Simulation summary

- LiBiSn2O6 (P4/mmm): HSE06@PBE theoretical band gap 3.21 eV